Simulation summary

formula	space group	system	method	result	observed
rhombohedral TiMg2GeO6	R3	-	rigid-ion Morse (force field)	Hill-averaged shear modulus G_H 84.63 GPa; Hill Young's modulus E_H 218.7 GPa; elastic stiffness c11 349.7 GPa; elastic stiffness c12 136.4 GPa; elastic stiffness c13 85.57 GPa; elastic stiffness c33 284.2 GPa	-
hexagonal NiIr5	P-6m2	-	PET-OMat-S (machine-learned potential)	Hill-averaged shear modulus G_H 118.8 GPa; Hill Young's modulus E_H 316.1 GPa; elastic stiffness c11 530.5 GPa; elastic stiffness c12 208.1 GPa; elastic stiffness c13 201.9 GPa; elastic stiffness c33 511.4 GPa	-
trigonal AlBNP	P3m1	-	DFT (PBEsol)	Hill-averaged shear modulus G_H 114.8 GPa; Hill Young's modulus E_H 281.5 GPa; elastic stiffness c11 369.5 GPa; elastic stiffness c12 85.23 GPa; elastic stiffness c13 60.30 GPa	-
trigonal dialuminum trisulfide	P-3m1	-	PBE+D3(BJ)	Hill-averaged shear modulus G_H 26.28 GPa; Hill Young's modulus E_H 66.43 GPa; elastic stiffness c11 164.7 GPa; elastic stiffness c12 48.32 GPa; elastic stiffness c13 10.05 GPa	-
orthorhombic Sn2PbSrO6	Amm2	-	MACE-MPA-0 (machine-learned potential)	Hill-averaged shear modulus G_H 73.11 GPa; Hill Young's modulus E_H 183.0 GPa	-
cubic carborundum	Fm-3m	fixed GeC cell	PET-OMAD-S (machine-learned potential)	Hill-averaged shear modulus G_H 107.5 GPa; Hill Young's modulus E_H 226.0 GPa; elastic stiffness c11 130.0 GPa; elastic stiffness c12 60.95 GPa; elastic stiffness c44 218.9 GPa; polycrystalline Poisson's ratio ν (Hill average) 0.051	unstrained SiC (phase not stated): shear modulus 170 GPa (polycrystal, 298 K), Young's modulus 450 GPa (bulk form), Poisson's ratio 0.19 (ceramic, sintered)
hexagonal AgSnCu2	P-6m2	-	PET-OMat-S (machine-learned potential)	Hill-averaged shear modulus G_H 13.67 GPa; Hill Young's modulus E_H 38.81 GPa; elastic stiffness c11 90.88 GPa; elastic stiffness c12 80.84 GPa; elastic stiffness c13 66.18 GPa; elastic stiffness c33 121.4 GPa	-
hexagonal disodium telluride	P6_3/mmc	-	DFT (PBE)	Hill-averaged shear modulus G_H 5.66 GPa; Hill Young's modulus E_H 15.55 GPa; elastic stiffness c11 35.14 GPa; elastic stiffness c12 30.96 GPa; elastic stiffness c13 10.70 GPa	-